hybrid DFT (HSE06) predicts that the CuInTeS (010) surface (space group Cc, monoclinic) (outermost layer Cu, subsurface S, from the bulk band edges) has an ionization potential of 5.56 eV.

r2SCAN+rVV10 predicts that Y3C2 (space group R-3m) has a geometric thickness of one layer (without vdW radii) of 5.43 Å, a layer strain upon isolation from the bulk of 0.2 %, a bulk layer spacing d of 9.35 Å and a minimum interlayer atom–atom distance of 4.42 Å.

DFT (r2SCAN) predicts that the AgRh(SO₄)₂ (001) surface (space group C2/m, monoclinic) (outermost layer half a layer of Ag, subsurface O) has a surface energy per unit area of 0.40 J/m².

hybrid DFT (HSE06) predicts that Al-site Si in AgAlO₂ (space group Pna2₁, orthorhombic) has a (+/0) CTL above the VBM of 2.32 eV and a (+/0) CTL below the CBM of 0.07 eV.